HSE gives PdPtS₂ in Pmmm (remark: doubtful: it includes the strain energy of another functional's geometry) a ΔEf of -0.6 eV per atom.
GGA-PBEsol predicts that CsAlSi in P6₃/mmc (remark: doubtful: the gap is so narrow that the bands may be crossed or inverted) has a theoretical electronic band gap of 0.1 eV.
r²SCAN gives Hg4S3Te in P-4m2 a ρ_calc of 7.543 g cm⁻³, a ⟨dNN⟩ of 2.612 angstrom, an a-axis lattice constant of 4.328 angstrom, a unit cell dimension c of 12.06 angstrom and an average nearest-neighbor distance at the 4-coordinate Hg site of 2.640 angstrom.
r²SCAN predicts that Cu₅Ge in C2/m has an a-axis lattice constant of 8.064 angstrom, a length of lattice vector b of 3.667 angstrom, a unit cell dimension c of 5.146 angstrom, a ρ_calc of 8.982 g cm⁻³, a ⟨dNN⟩ of 2.523 angstrom and a conventional unit-cell parameter β of 108.5 °.
DFT-LDA predicts that Mg₃Sc₄Al in P4/mmm has a D(E) averaged from about 0.2 eV below to about 0.2 eV above EF of 0.972 states/eV per atom.
Experimentally, unstrained ZnO (P63mc) has a band gap of 3.44 eV. DD-RSH-CAM gives B1 zinc monoxide ((110) in-plane biaxial strain of +1.5%, no out-of-plane cell relaxation) a theoretical electronic band gap of 3.4 eV.
HSE predicts that AuAg₂ in C2/m has a theoretical electronic band gap of 0.0 eV.
PET-OMat-S (machine-learned potential) gives half-Heusler TiPtGe in F4̄3m (pressure: 6 GPa) an atomic volume of 17 Å³/atom.